First-principles data

At the DFT (r2SCAN) level, vacancy-assisted Os migration in IrO2 in P4_2/mnm (on Ir's site, paired with a vacancy of Ir) shows a Bader charge on Os at the saddle point of 1.97 e, a μ(Os) at the transition state of 0.81 μ_B, a relaxation volume at the saddle point of 3.7 Å3 and a closest Os-O contact in the saddle-point configuration of 1.68 Å.